DFT results

1. In3Pt2Sc2Ge (space group Cm, monoclinic): r2SCAN real relative permittivity (n² − k²) at 633 nm 1.6, absorptive part ε_2 of the complex permittivity for 633 nm light 23
2. rock-salt SnP (space group Fm-3m): r2SCAN real relative permittivity (n² − k²) at 633 nm 17, absorptive part ε_2 of the complex permittivity for 633 nm light 38
3. Rh2As (space group Fm-3m): r2SCAN real relative permittivity (n² − k²) at 633 nm 1.5, absorptive part ε_2 of the complex permittivity for 633 nm light 16
4. Gd2AlGe2 (space group C2/c): r2SCAN real relative permittivity (n² − k²) at 633 nm 5.0, absorptive part ε_2 of the complex permittivity for 633 nm light 18
5. Al9Ni2La (space group I41/amd, tetragonal): r2SCAN real relative permittivity (n² − k²) at 633 nm -7.2, absorptive part ε_2 of the complex permittivity for 633 nm light 28
6. Be2PdZr2 (space group P4/mbm, tetragonal): r2SCAN real relative permittivity (n² − k²) at 633 nm -2.6, absorptive part ε_2 of the complex permittivity for 633 nm light 25
7. KCu4Sb2 (space group R-3m): r2SCAN real relative permittivity (n² − k²) at 633 nm 6.2, absorptive part ε_2 of the complex permittivity for 633 nm light 7.4
8. Y8P3Te3Se (space group R-3m, rhombohedral): r2SCAN+rVV10 real relative permittivity (n² − k²) at 633 nm 2.9, absorptive part ε_2 of the complex permittivity for 633 nm light 6.3